Simulation summary

Crystal; Symmetry; System; Theory; Remark; Result
CrIr2Mn; P2/m; -; PET-OMat-S (machine-learned potential); -; lowest optical phonon at the zone centre (negative if imaginary) 97.53 cm⁻¹
Ga5Mn2; P4/mbm; -4.5% biaxial strain in the (001) plane; PET-OMat-S (machine-learned potential); -; "energy relative to the unstrained cell 55.60 meV/atom; mean in-plane stress, positive in tension -14.51 GPa"
C18H12N2O2; C2; -; r2SCAN+D3(BJ); doubtful; hole mass (harmonic mean over directions) 4.684 m_e
Fe5MnPt2; I4/mmm; on the lattice of MnFe5Co2; optPBE-vdW; -; "density of states within about 0.2 eV of the Fermi level 1.375 states/eV per atom; spin polarisation near the Fermi level -15.65 %; largest spin moment on one atom 2.254 μB"
K2MgCl2Br2; I4/mmm; -; vdW-DF-cx; -; calculated band gap 4.47 eV
Ca2MgAuN; P4/mmm; -; optB86b-vdW; -; volume 19.7 Å³/atom
Ni2RhW; P4/mmm; -; PET-OMat-S (machine-learned potential); -; bulk modulus 236 GPa
InScN2; P3m1; -; AM05; doubtful: it includes the strain energy of another functional's geometry; energy relative to the P-3m1 order with 50% unlike pairs 3.476 meV/atom
Cl6IrLiTl; P312; -; MVS; -; density of states within about 0.2 eV of the Fermi level 0.393 states/eV per atom
scandium monophosphide; P63/mmc; started as wurtzite; HSE12s; -; density of states within about 0.2 eV of the Fermi level 0.028 states/eV per atom
CN4Si2; Aea2; +0.5% uniaxial strain along [010]; DFT (r2SCAN); -; volume 13.2 Å³/atom
LiOsP2O6; R3m; -; SevenNet-0 (machine-learned potential); without LO-TO splitting; highest zone-center phonon 797 cm-1
FeHgO; C2/m; no spin; DFT (r2SCAN); -; density of states within about 0.2 eV of the Fermi level 0.773 states/eV per atom
Ca5P8; C2/m; -1% biaxial strain in the (001) plane; TPSS; -; calculated band gap 1.19 eV
AlBi2IS4; C2/m; -; DFT (PBEsol); -; "onset of strong absorption (10 per μm) 2.260 eV; reflectance at 589 nm 38.02 %; refractive index at 589 nm 4.200; extinction coefficient at 589 nm 0.256; refractive index at 193 nm 1.617; extinction coefficient at 193 nm 1.382"
Ba2CuF2O2; I4/mmm; at 4 GPa; DFT (PBEsol); -; volume 15.0 Å³/atom